Calculations on the gas-phase dissociative ionization e⁻ + InH2(NEt2) → InH2⁺ + NEt2 + 2 e⁻ with r²SCAN-D4//ωB97X-D3(BJ) (remark: not checked against measurements) yield a thermochemical threshold energy at 0 K of 9.21 eV. With ωB97M-V//ωB97X-D3(BJ), we obtain for the gas-phase dissociative ionization e⁻ + SbO(OH)2 → SbO(OH)⁺ + OH + 2 e⁻ (remark: not checked against measurements) a thermochemical threshold energy at 0 K of 11.62 eV. With B2GP-PLYP-D3(BJ)//ωB97X-D3(BJ), we obtain for the gas-phase dissociative ionization e⁻ + InH3(AsH3) → InH2(AsH3)⁺ + H + 2 e⁻ (remark: not checked against measurements) a thermochemical threshold energy at 0 K of 8.83 eV. With B2GP-PLYP-D3(BJ)//ωB97X-D3(BJ), we obtain for GeClI<sub>2</sub>⁺ formation from gas-phase GeCl<sub>2</sub>I<sub>2</sub> (e⁻ + GeCl<sub>2</sub>I<sub>2</sub> → GeClI<sub>2</sub>⁺ + Cl + 2e⁻) (remark: not checked against measurements) a thermochemical threshold energy at 0 K of 11.33 eV. Calculations on O⁺ fragment ion production via e⁻ + SbOBr<sub>3</sub> → SbBr<sub>3</sub> + O⁺ + 2e⁻ in the gas phase with PBE0-D3(BJ)//ωB97X-D3(BJ) (remark: not checked against measurements) yield a thermochemical threshold energy at 0 K of 16.08 eV. Calculations on the gas-phase dissociative ionization e⁻ + GeMe2Br → GeMeBr + CH3⁺ + 2 e⁻ with B2GP-PLYP-D3(BJ)//ωB97X-D3(BJ) (remark: not checked against measurements) yield a thermochemical threshold energy at 0 K of 11.48 eV. With r²SCAN-D4//ωB97X-D3(BJ), we obtain for InCl<sub>2</sub>⁺ formation from gas-phase InCl<sub>2</sub>I (e⁻ + InCl<sub>2</sub>I → InCl<sub>2</sub>⁺ + I + 2e⁻) (remark: not checked against measurements) a thermochemical threshold energy at 0 K of 10.80 eV. Calculations on the gas-phase dissociative electron attachment e⁻ + Si(OH)(OtBu)3 → Si(OH)(OtBu)2 + OtBu⁻ with PBE0-D3(BJ)//ωB97X-D3(BJ) (remark: not checked against measurements) yield a thermochemical threshold energy at 0 K of 3.48 eV. With CCSD(T)//ωB97X-D3(BJ), we obtain for the dissociative attachment of a free electron to SeOBr (gas phase, products SeO⁻ and Br) (remark: not checked against measurements) a thermochemical threshold energy at 0 K of 0.32 eV. With PBE0-D3(BJ)//ωB97X-D3(BJ), we obtain for SnI⁺ formation from gas-phase SnBrI (e⁻ + SnBrI → SnI⁺ + Br + 2e⁻) (remark: not checked against measurements) a thermochemical threshold energy at 0 K of 10.32 eV. With CCSD(T)//ωB97X-D3(BJ), we obtain for the gas-phase dissociative electron attachment e⁻ + ReMe4 → ReMe3 + CH3⁻ (remark: not checked against measurements) a thermochemical threshold energy at 0 K of 2.60 eV. Calculations on dissociative electron attachment to gas-phase MgBr(OH) forming OH⁻ and MgBr with PBE0-D3(BJ)//ωB97X-D3(BJ) (remark: not checked against measurements) yield a thermochemical threshold energy at 0 K of 2.77 eV. With PBE0-D3(BJ)//ωB97X-D3(BJ), we obtain for the gas-phase dissociative electron attachment e⁻ + GeF(NH2)2 → GeF(NH2)⁻ + NH2 (remark: not checked against measurements) a thermochemical threshold energy at 0 K of 1.22 eV. Calculations on the gas-phase dissociative ionization e⁻ + Mo(NtBu)2(NH2)2 → Mo(NtBu)(NH2)2 + NtBu⁺ (rearranged) + 2 e⁻ with r²SCAN-D4//ωB97X-D3(BJ) (remark: not checked against measurements; a ground state's spin is unsure) yield a thermochemical threshold energy at 0 K of 10.94 eV. Calculations on the gas-phase dissociative electron attachment e⁻ + InMe2(NiPr2) → InMe2⁻ + NiPr2 with PBE0-D3(BJ)//ωB97X-D3(BJ) (remark: not checked against measurements) yield a thermochemical threshold energy at 0 K of 1.35 eV. With PBE0-D3(BJ)//ωB97X-D3(BJ), we obtain for dissociative electron attachment to gas-phase As(OH)<sub>3</sub> forming OH⁻ and As(OH)<sub>2</sub> (remark: not checked against measurements) a thermochemical threshold energy at 0 K of 2.20 eV. With B2GP-PLYP-D3(BJ)//ωB97X-D3(BJ), we obtain for the gas-phase dissociative electron attachment e⁻ + ZrH(NHMe)3 → ZrH(NHMe)2⁻ + NHMe (remark: not checked against measurements) a thermochemical threshold energy at 0 K of 3.92 eV. Calculations on O⁺ fragment ion production via e⁻ + TeO<sub>2</sub>(OH) → TeO(OH) + O⁺ + 2e⁻ in the gas phase with r²SCAN-D4//ωB97X-D3(BJ) (remark: not checked against measurements) yield a thermochemical threshold energy at 0 K of 16.38 eV. Calculations on the gas-phase dissociative ionization e⁻ + 1,3-C4F6 → C2F3⁺ + C2F3 + 2 e⁻ (parent molecule: hexafluoro-1,3-butadiene) with CCSD(T)//ωB97X-D3(BJ) (remark: a ground state's spin is unsure) yield a thermochemical threshold energy at 0 K of 15.54 eV. With B2GP-PLYP-D3(BJ)//ωB97X-D3(BJ), we obtain for the electron-induced heterolytic cleavage CoCl<sub>2</sub>(OH) → CoCl(OH)⁺ + Cl⁻ in the gas phase (remark: not checked against measurements) a thermochemical threshold energy at 0 K of 8.34 eV. Calculations on the gas-phase dissociative ionization e⁻ + AlCl2(OMe) → AlCl2 + OCH3⁺ (rearranged) + 2 e⁻ with ωB97M-V//ωB97X-D3(BJ) (remark: not checked against measurements) yield a thermochemical threshold energy at 0 K of 12.02 eV. Calculations on gas-phase NH<sub>2</sub>⁺ formation via e⁻ + Zr(NH<sub>2</sub>)<sub>2</sub> → Zr(NH<sub>2</sub>) + NH<sub>2</sub>⁺ + 2e⁻ with r²SCAN-D4//ωB97X-D3(BJ) (remark: not checked against measurements; a ground state's spin is unsure) yield a thermochemical threshold energy at 0 K of 15.36 eV. Calculations on dissociative electron attachment to gas-phase Nb(SH)<sub>3</sub> producing Nb(SH)<sub>2</sub>⁻ and SH with CCSD(T)//ωB97X-D3(BJ) (remark: not checked against measurements; a ground state's spin is unsure; the neutral has a lower form) yield a thermochemical threshold energy at 0 K of 2.10 eV. With PBE0-D3(BJ)//ωB97X-D3(BJ), we obtain for gas-phase PH<sub>3</sub>⁺ formation via e⁻ + SnH<sub>2</sub>(PH<sub>3</sub>) → SnH<sub>2</sub> + PH<sub>3</sub>⁺ + 2e⁻ (remark: not checked against measurements) a thermochemical threshold energy at 0 K of 10.44 eV.